First-principles data

Within r2SCAN, PtMoN2 (space group #187) (remark: the magnetic order is undecided) is found to have a highest magnetic moment on any atom of 0.15 μ_B, a magnetization of 0.10 T, an absolute spin polarisation at the Fermi level of 27 % and an energy advantage of parallel spin alignment over the best alternative arrangement of 4 meV per magnetic atom.
Within r2SCAN, the (021) ordered Ga0.125Al0.875N surface (space group #8) is found to have a surface formation energy of 2.36 J m⁻².
Within the study of doping limits (r²SCAN+rVV10, against HSE06's band edges), TbIrSe3 (space group #62) is found to have an n-type doping limit below the CBM of 0.28 eV and a p-type doping limit above the VBM of -0.33 eV.
Mg2CdAs2 (space group #51) was studied in r²SCANh, where its net magnetization equals 0.00 μB per atom.
the (02-21) AgTcO3 surface (space group #167) was studied in r2SCAN, where its surface formation energy equals 0.88 J m⁻².
Within r²SCAN, for its lowest face, ScZr2Pd2 (space group #139) is found to have a surface energy γ of 1.47 J m⁻² and a WF of 3.78 eV.
the (001) Y3Ge4Br surface (space group #59) was studied in r²SCAN+rVV10, where its WF equals 3.42 eV.
MnFeNi4Rh2 (space group P4mm) was studied in r2SCAN, where its volume equals 12.2 Å³/atom.
Within r2SCAN, hexagonal Laves phase CeOs2 is found to have a formation enthalpy of -0.24 eV/atom.
Within r²SCAN, against HSE06's band edges, an O vacancy in La2HfO5 (space group #62) is found to have an acceptor transition level relative to the valence band maximum of 4.77 eV and a deepest defect level measured from the nearest band edge of 2.11 eV.
ZrNi5 (space group #191) (double counting: fixed, kelvin: 600, wavelength: 633) was studied in r²SCAN+DMFT at 600 K with a fixed double counting, paramagnetic, from the conductivity under 0.5 eV, where its DMFT plasma frequency from the optical conductivity below 0.5 eV equals 4.83 eV.
Within r²SCAN+rVV10, Al5As3Se3 (space group #8) is found to have a formation enthalpy of -0.76 eV/atom.
Within the study of a defect (r²SCAN, against HSE06's band edges), H at an interstitial site in ScAl3C3 (space group #62) is found to have an E_form (mid-gap Fermi level, growth conditions favoring the defect) of 0.90 eV.
the (001) Zr2WCd2 surface (space group #139) was studied in r2SCAN, where its WF equals 3.87 eV.
Within r²SCAN+rVV10, the (100) surface of Cd3AsTe2 (space group Cmc21) is found to have a surface formation energy of 0.38 J m⁻².
Within r²SCAN+U, MgNiP2O7 (space group #5) is found to have a ρ of 3.66 g/cc and a decomposition energy ΔEd (compound minus competing phases) of 7 meV atom⁻¹.
CdS (space group C2/m) was studied in r²SCAN+rVV10, where its mean surface energy of the equilibrium morphology equals 0.40 J m⁻², its surface area fraction of the dominant form on the equilibrium crystal shape equals 44 %, its equilibrium crystal shape (ECS) flatness equals 1.72, its elongation of the equilibrium morphology equals 1.17, its sphericity (Wulff construction) equals 0.84 and its 5 nm particle formation energy equals -0.614 eV/atom.
Within HSE06+MBD (on r²SCAN+D4's structures), Te4O9 (space group #148) (scheme: MBD, parts: layers) is found to have a HSE06+MBD exfoliation energy of 22.4 meV/Å².
Y4CuAu3Si4 (space group #194) was studied in r2SCAN, where its volume equals 20.2 Å³/atom.
ZnGa2Se2S2 (space group #5) was studied in r²SCAN+rVV10, where its bulk modulus B0 equals 50 GPa.
the (110) ZnInAlO4 surface (space group #63) was studied in HSE06, as a correction to r²SCAN, where its electron affinity χ calculated with HSE06 equals 3.74 eV and its HSE06 depth of the valence band maximum below the vacuum level equals 7.09 eV.
MnTiO4 (space group #113) (element: O) was studied in r²SCAN+U, where its surface V_O formation energy equals -0.26 eV.
Within r2SCAN, Ti4MoB2HTe (space group #140) is found to have a bulk modulus B0 of 180 GPa.
U3Hf5C8 (space group C2/m) was studied in PBEsol, where its G equals 111 GPa and its Young's modulus equals 285 GPa.
Within r2SCAN, PbZr3N2 (space group P-6m2) is found to have a formation enthalpy of -1.26 eV/atom.
Within r2SCAN, Ba4Sb6O19 (space group I23) is found to have a calculated band gap of 1.87 eV.
Within r2SCAN, Ba4As2Se (space group #122) is found to have a volume of 35.5 Å³/atom.
ordered PtIn0.75Ga0.25 (space group #11) was studied in r2SCAN, where its formation enthalpy equals -0.65 eV/atom.
AgB3O5 (space group P21212) was studied in HSE06, where its calculated band gap equals 4.74 eV.
Within r2SCAN, a neutral O vacancy in Ba2LaSbO6 (space group C2/m) (O-rich) is found to have an E_form of 4.67 eV.
Within r²SCAN+rVV10, the (001) surface of InAlSe2 (space group Pnma) is found to have a surface formation energy of 0.19 J m⁻².
Experiment gives Pb2As2O7 (phase not stated) a density of 6.85 g/cm³ (288 K). Pb2As2O7 (space group #5) was studied in r2SCAN, where its ρ equals 6.18 g/cc, its decomposition energy ΔEd (compound minus competing phases) equals 41 meV atom⁻¹ and its cohesive energy per atom equals 4.23 eV/atom.